DFT results

hydroxylated monoclinic HfO₂(001), with 7.6 bridging OH per nm², after replacing 1.9 OH per nm² by Br, reaction OH(surface) + 1/2 Br2(g) → Br(surface) + 1/2 O2(g) + 1/2 H2(g), surface area of 1.05 nm² per cell / rev-vdW-DF2//r2SCAN+rVV10 (remark: not checked against measurements) / average reaction energy from zero to this coverage 1.98 eV